Calculated properties

## Cd1 O2 Zn1 (space group P-4m2)
hybrid DFT (HSE06) results
remark: doubtful: it includes the strain energy of another functional's geometry
formation energy referenced to the F-43m phases of ZnO and CdO: 27.35 meV atom⁻¹

## C1 N2 Ti2 V1 (space group P3m1), neutral vacancy on the N sublattice (v_{N}) (next to 6 Ti), 24-atom cell, from the pure elements
DFT (PBEsol) results
energy of formation: 2.8 eV

## Ge2 N4 Si1 (space group Pm), neutral vacancy on the Ge sublattice (V_{Ge}) (site 4 of 4), 28-atom cell, from the pure elements
PET-OMat-S (machine-learned potential) results
energy of formation: 8.7 eV

## LuAP (LuAlO3) (space group R3c), (11-20)-oriented surface, 5.2 Å film
DFT (PBE) results
EA: 2.7 eV

## Cu1 Li2 Sn1 (space group F-43m), Ni dopant on a Cu site (Ni_{Cu}), 12.5% Ni
DFT (r2SCAN) results
lattice parameter a: 6.236 Å
average bond length at the dopant site (8 nearest neighbors): 2.666 Å
relative variation of the volume per atom: -0.719 %

## Ba2 Sn1 (space group Pnma), Cd dopant on a Sn site (Cd_{Sn}), 1 in 8
DFT (PBEsol) results
lattice parameter a: 8.218 Å
b: 5.652 Å
c-axis lattice parameter: 10.62 Å
average bond length at the dopant site (9 nearest neighbors): 3.705 Å
relative variation of the volume per atom: -1.098 %

## C2 N3 Ti5 (space group C2/m)
DFT (PBEsol) results
shortest interatomic distance: 2.098 Å

## nickel carbonate (NiCO3) (space group R-3c), Zn dopant on a Ni site (Zn_{Ni}), 1 in 8
DFT-LDA results
total magnetization of the cell: 2 μ_B
largest local magnetic moment (spin contribution): 1.511 μ_B